DFT results

Formula  Space group  Functional  Energy above competing phases [meV/atom]  States at Fermi level [per eV per atom]
MgAuScSiS4  P1  r2SCAN+rVV10  77  0.05